DFT-r2SCAN gives Pd₂Pt₃Cu₃ [#12] a stiffness matrix element C44 of 89.9 GPa, a stiffness matrix element C55 of 90.6 GPa, a stiffness matrix element C66 of 32.8 GPa, a stiffness matrix element C15 of -1.9 GPa, a stiffness matrix element C25 of -12.9 GPa and a stiffness matrix element C35 of 11.5 GPa.
DFT-r2SCAN predicts that Zr₂PdGa₂ [#127] has a stiffness matrix element C11 of 184 GPa, a stiffness matrix element C12 of 129 GPa, a stiffness matrix element C13 of 101 GPa, a stiffness matrix element C33 of 197 GPa, a stiffness matrix element C44 of 104 GPa and a stiffness matrix element C66 of 77.6 GPa.
DFT-r2SCAN predicts that LaY₂Au₂Zn₂Si₄ [#71] has a stiffness matrix element C11 of 192 GPa, a stiffness matrix element C12 of 52.4 GPa, a stiffness matrix element C13 of 69.7 GPa, a stiffness matrix element C22 of 153 GPa, a stiffness matrix element C23 of 63.0 GPa and a stiffness matrix element C33 of 199 GPa.
DFT-r2SCAN gives Pt₂InBi₂ [#11] a stiffness matrix element C11 of 86.7 GPa, a stiffness matrix element C12 of 54.0 GPa, a stiffness matrix element C13 of 68.3 GPa, a stiffness matrix element C22 of 81.1 GPa, a stiffness matrix element C23 of 60.4 GPa and a stiffness matrix element C33 of 97.6 GPa.
r²SCAN+rVV10 gives C₈H₁₆N₂O₆Zn [#14] a stiffness matrix element C11 of 62.2 GPa, a stiffness matrix element C12 of 15.3 GPa, a stiffness matrix element C13 of 14.6 GPa, a stiffness matrix element C22 of 38.9 GPa, a stiffness matrix element C23 of 16.7 GPa and a stiffness matrix element C33 of 29.1 GPa.
DFT-r2SCAN predicts that Sc8CS4 [R-3m] has a stiffness matrix element C11 of 153 GPa, a stiffness matrix element C12 of 53.3 GPa, a stiffness matrix element C13 of 49.8 GPa, a stiffness matrix element C33 of 166 GPa, a stiffness matrix element C44 of 57.5 GPa and a stiffness matrix element C14 of 4.8 GPa.
r²SCAN+rVV10 predicts that C₂₂H₃₀FeO₄ [#2] has a stiffness matrix element C44 of 7.6 GPa, a stiffness matrix element C55 of 5.3 GPa, a stiffness matrix element C66 of 8.2 GPa, a stiffness matrix element C14 of -1.5 GPa, a stiffness matrix element C15 of -0.3 GPa and a stiffness matrix element C16 of 0.5 GPa.
r²SCAN+rVV10 gives C5H4N2O4Zn [P21/c] a stiffness matrix element C11 of 64.1 GPa, a stiffness matrix element C12 of 32.9 GPa, a stiffness matrix element C13 of 14.2 GPa, a stiffness matrix element C22 of 59.9 GPa, a stiffness matrix element C23 of 19.1 GPa and a stiffness matrix element C33 of 49.8 GPa.